First-principles data

We ran r²SCAN on NiCu2Al [I4/mmm] and found that its N(E) within ~0.2 eV of EF is 0.412 states/eV per atom and its average Fermi velocity is 7.190 10⁵ m/s.